Computed values

crystal  symmetry  case  method  remark  E_f [eV]
Na6AsPS8  P-4  neutral Na vacancy (site 3 of 4), 32-atom cell, from the pure elements  DFT (PBEsol)  -  2.89
PtSTe  P3m1, #156  neutral Pt-on-S antisite defect, 27-atom cell, from the pure elements  r2SCAN meta-GGA  doubtful: it includes the strain energy of another functional's geometry  0.02
α-Li₂O  -  neutral O vacancy, 48-atom cell, Li-rich  MS2  doubtful: it includes the strain energy of another functional's geometry  0.89
zinc-blende ZnS  F-43m  neutral S interstitial, 32-atom cell, Zn-rich  DFT (PBEsol)  -  3.98
Hf₂ZrNbN₄  Cmmm, #65  neutral interstitial C, 32-atom cell, from the pure elements  PET-MAD-S 1.6 (machine-learned potential)  -  6.93
ZrTa₅C₆  P3̄m1, #164  neutral C vacancy (site 2 of 3), 36-atom cell, from the pure elements  rev-vdW-DF2  doubtful: it includes the strain energy of another functional's geometry  0.67
InGaS2  -  neutral Ga vacancy in a sheet, 36-atom cell, from the pure elements  DFT (PBE)  -  2.65
GeSi₃C₃Sn  Pmm2, #25  neutral Sn vacancy, 32-atom cell, from the pure elements  DFT (PBE)  -  0.19
galena (PbS)  Fm3̄m, #225  neutral Pb vacancy, 32-atom cell, S-rich  DFT (PBEsol)  -  1.27
WMoN₂  P3m1, #156  neutral W vacancy (site 1 of 2), 32-atom cell, from the pure elements  DFT (PBE)  doubtful: it includes the strain energy of another functional's geometry  -0.19
Ga₂PAs  R3m, #160  neutral P interstitial, 32-atom cell, from the pure elements  SevenNet-l3i5+D3(BJ) (machine-learned potential)  -  2.60
β-Ge3N4  P63/m  neutral N vacancy (site 1 of 2), 28-atom cell, N-rich  DFT-LDA  doubtful: it includes the strain energy of another functional's geometry  3.17
ScLiSn  F4̄3m, #216  neutral Sc vacancy, 24-atom cell, from the pure elements  PET-OMat-S (machine-learned potential)  -  0.71
Ge  P3̄m1, #164  neutral interstitial O, under +1.5% of biaxial strain in the (0001) plane, 36-atom cell, from the pure elements  DFT (PBE)  -  -1.26
VMo₃N₄  P3̄m1, #164  neutral N vacancy (next to 3 Mo and 3 V), 32-atom cell, from the pure elements  RPBE  doubtful: it includes the strain energy of another functional's geometry  1.61
2H-WSe₂  P6₃/mmc, #194  neutral W vacancy, 24-atom cell, W-rich  PBE+D3(BJ)  -  4.86
NbW3  P4/mmm  neutral W vacancy (next to 8 W), 32-atom cell, Nb-rich  DFT (PBEsol)  -  4.87
WMo3Te8  Imm2  neutral Te vacancy (site 1 of 4), 24-atom cell, from the pure elements  PET-OMat-S (machine-learned potential)  doubtful: it includes the strain energy of another functional's geometry  2.69
Mg₂CdZn₃O₆  R3, #146  neutral Mg vacancy (site 2 of 2), 24-atom cell, from the pure elements  DFT (PBEsol)  -  8.50
rutile CrO₂  -  neutral Cr vacancy, 24-atom cell, Cr-rich  DFT (PBEsol)  -  6.38
InGaPSb  R3m, #160  neutral Ga-on-In antisite defect, under -0.75% of biaxial strain in the (0001) plane (on the ordered crystal's own axes), 28-atom cell, from the pure elements  DFT (PBEsol)  -  -0.10
perovskite BaZrS3  Pnma  neutral S vacancy (next to 1 Zr), 40-atom cell, from the pure elements  PET-OMat-S (machine-learned potential)  -  2.91
TiGeO₄  P4̄2₁m, #113  neutral Ge vacancy, 24-atom cell, from the pure elements  RPBE  doubtful: it includes the strain energy of another functional's geometry  9.89
TiNiSi₄  R3̄m, #166  neutral Ni vacancy, 24-atom cell, from the pure elements  DFT (PBEsol)  -  2.16